Q: What does r2SCAN give for Y6RhIr5 (space group Cmmm)?
A: The computed VBM–CBM gap is 0.00 eV.

Q: What does r2SCAN+U give for Ra2Cu2Cm2Ti2O11 (space group P4/mmm)?
A: The 3d-projected electron count per Ti site in the occupied bands is 1.9, the Ti 3d-band center vs. VBM (occupied states) is -4.20 eV, the 2p-projected electron count per O site in the occupied bands is 5.0 and the O 2p-band center vs. VBM (occupied states) is -3.14 eV.

Q: What does r2SCAN give for orthorhombic SrSnO₃ (strontium tin oxide) (space group Cmcm)?
A: The second-order elastic constant C44 is 85.6 GPa, the second-order elastic constant C55 is 60.6 GPa and the second-order elastic constant C66 is 70.0 GPa.

Task: estimate the r2SCAN result for trigonal Ti₃AuCN (space group P-3m1).
Answer: dNN(Ti–N) 2.05 Å, dNN(Ti–C) 2.07 Å and dNN(Ti–Au) 2.83 Å